DFT results

[HSEsol] HfPdCu (I4mm), (110) face, film thickness 9.5 Å (remark: doubtful: it includes the strain energy of another functional's geometry): surface energy = 1.8 J/m2
[PBEsol] CoCu₃Al₅ (I4̄m2): density of states within about 0.2 eV of the Fermi level = 0.572 states/eV per atom, spin polarisation near the Fermi level = -30.14 %, shear modulus (Hill average) = 37.18 GPa, Young's modulus (Hill average) = 100.2 GPa, elastic constant C11 = 162.5 GPa, elastic constant C12 = 79.99 GPa
[PBEsol] LaNi₂In (R3̄m), (112̄0) face, film thickness 6.6 Å: calculated band gap = 0.0 eV
[optB88-vdW] TiPt2S2Se4 (P-3m1): density of states within about 0.4 eV of the Fermi level = 0.356 states/eV per atom
[r²SCAN] SrAu₆Ga₂ (C2/m), V_Au⁰ (9-fold site), 36-site supercell: density of states within about 0.4 eV of the Fermi level = 0.321 states/eV per atom
[PBEsol] NbRu₂RhAl₂ (P4mm), (110) face, film thickness 6.5 Å: calculated band gap = 0.0 eV
[LDA] Ti5Sb (Cmmm), (010) surface, 6.5 Å film (remark: doubtful: it includes the strain energy of another functional's geometry): surface energy = 2.4 J/m2
[HSE06] GaO (P4₁2₁2), (001) face, film thickness 11.2 Å: work function = 5.3 eV
[PBEsol+SOC] KCeSiS₄ (P2₁), P_S (site 2 of 4), 12.5% P substitution (remark: doubtful: the moment doesn't fit the electron count, so bands are partly filled on this k-mesh): net spin moment of the cell = 0.857 μB, largest spin moment on one atom = 0.483 μB, largest orbital moment on one atom, in size = 0.542 μB
[r²SCAN] Au₃Sb₂ (Pbam), (010) face, film thickness 8.4 Å: mean distance to the nearest neighbour = 2.644 Å, distance between the film's outermost nuclei = 7.371 Å, shortest distance between two atoms = 2.631 Å
[PBEsol] Zr3Pt5 (P4/mmm), Y substituting for Zr (14-fold site), 1 in 12: density of states within about 0.4 eV of the Fermi level = 0.477 states/eV per atom
[HSEsol] RbLiRuF₆ (P312), (112̄0) face, film thickness 7.9 Å: electron affinity = 5.8 eV